Sc5Co2As (space group Fmmm), neutral Va(Co), 32 atoms/cell | r2SCAN | density of states within about 0.4 eV of the Fermi level: 0.901 states/eV per atom